Simulation summary

transition-state theory on HSE06-D3(BJ)//r2SCAN+rVV10 gives the reaction O-[C5H13O2Si]* + HfCp(NMe2)3 → O-Hf(C5H5)(NMe2)2* + [C5H13O2Si]NMe2 (HfCp(NMe2)3 = (cyclopentadienyl)tris(dimethylamido)hafnium) at a full inhibitor layer of trimethoxy(propyl)silane (bound by Si(nPr)(OMe)3 + H* → SiC5H13O2* + CH4O; 2.8 per nm²) on a-SiO₂ (4.1 OH/nm²) (at a gas pressure of 10 Pa, in a 1.45 nm² simulation cell) (remark: not checked against measurements; from a constrained structure, not a true saddle; one patch of a glass that a learned potential made; the final products' energy is unknown; the slab has a lower form; with estimated vibrations) a log10 of the net rate per site in s⁻¹ at 150 °C, ignoring competing reactions of -53.1, a log10 of the net rate per site in s⁻¹ at 250 °C, ignoring competing reactions of -44.0 and a log10 of the net rate per site in s⁻¹ at 350 °C, ignoring competing reactions of -37.7.